A Sn–Fe defect pair (Sn(Si)–Feᵢ) in Si (charge +1, spin 3/2, about C2v symmetry, nucleus: Fe with 9 Si at 2.42 to 2.79 Å and 1 Sn at 2.76 Å, part of the defect and with the most spin) was studied in DD-PBE0 on HSE06 geometries (remark: transition-metal guests' couplings missed their lab check; the orbital term is left out, and may be large), where its isotropic ⁵⁷Fe hyperfine coupling a equals -12.6 MHz and its axial ⁵⁷Fe hyperfine coupling b (A∥ = a + 2b) equals -2.21 MHz.
Within PBEsol on HSE06 geometries, interstitial Fe in alpha-quartz SiO2 [P3221] (charge +1, spin 3/2, about C2 symmetry, nucleus: Fe with 4 O at 2.11 Å, part of the defect and with the most spin) (remark: transition-metal guests' couplings missed their lab check; the orbital term is left out, and may be large) is found to have an isotropic ⁵⁷Fe hyperfine coupling a of -29.3 MHz and an axial ⁵⁷Fe hyperfine coupling b (A∥ = a + 2b) of -1.68 MHz.
Within HSE06, a Fe interstitial (Feᵢ) in GaN (charge +1, spin 3/2, about C3v symmetry, nucleus: Fe with 3 N at 2.11 Å and 6 Ga at 2.29 to 2.53 Å, part of the defect and with the most spin) (remark: transition-metal guests' couplings missed their lab check; the orbital term is left out, and may be large) is found to have an isotropic ⁵⁷Fe hyperfine coupling a of -16.2 MHz and an axial ⁵⁷Fe hyperfine coupling b (A∥ = a + 2b) of 1.64 MHz.
Interstitial Fe in beta-Si3N4 [P63/m] (charge +1, spin 3/2, about S6 symmetry, nucleus: Fe with 6 N at 2.44 Å, part of the defect and with the most spin) was studied in PBEsol on HSE06 geometries (remark: transition-metal guests' couplings missed their lab check; the orbital term is left out, and may be large), where its isotropic ⁵⁷Fe hyperfine coupling a equals -12.3 MHz and its axial ⁵⁷Fe hyperfine coupling b (A∥ = a + 2b) equals -0.02 MHz.
A Fe substitutional on Si (Fe(Si)) in sinoite (Si₂N₂O) (charge -1, spin 5/2, about C1 symmetry, nucleus: Fe with 1 O at 1.82 Å and 3 N at 1.89 to 1.91 Å, part of the defect and with the most spin) was studied in PBEsol on HSE06 geometries (remark: transition-metal guests' couplings missed their lab check; the orbital term is left out, and may be large), where its isotropic ⁵⁷Fe hyperfine coupling a equals -12.6 MHz and its axial ⁵⁷Fe hyperfine coupling b (A∥ = a + 2b) equals -0.19 MHz.
A Fe substitutional on Al (Fe(Al)) in sapphire (Al₂O₃) (charge +1, spin 1, about C1 symmetry, nucleus: Fe with 6 O at 1.84 to 1.92 Å, part of the defect and with the most spin) was studied in PBEsol on HSE06 geometries (remark: transition-metal guests' couplings missed their lab check; the orbital term is left out, and may be large), where its isotropic ⁵⁷Fe hyperfine coupling a equals -14.4 MHz and its axial ⁵⁷Fe hyperfine coupling b (A∥ = a + 2b) equals 11.2 MHz.
Within r²SCAN on HSE06 geometries, a Fe substitutional on Ti (Fe(Ti)) in rutile TiO₂ (charge +2, spin 2, about Cs symmetry, nucleus: Fe with 6 O at 1.76 to 1.91 Å, part of the defect and with the most spin) (remark: transition-metal guests' couplings missed their lab check; the orbital term is left out, and may be large) is found to have an isotropic ⁵⁷Fe hyperfine coupling a of -10.5 MHz and an axial ⁵⁷Fe hyperfine coupling b (A∥ = a + 2b) of -0.69 MHz.